Computed values

crystal; case; method; remark; shortest In–O bond [Å]; longest In-O bond distance [Å]; In–O(ads) bond length [Å]
hydroxylated bixbyite In2O3(111) surface with 3.4 bridging OH groups per nm²; "surface In atom (bonded to 5 O, and to O of the adsorbate; 1.7 Å below the adsorbate-free surface's top heavy atom; one of 2 alike) beside reacted acetic acid (split into C2H3O2 (on In) and H (on O)), at a coverage of 0.56/nm²"; r²SCAN+rVV10; other products may be lower; 2.10; 2.28; 2.33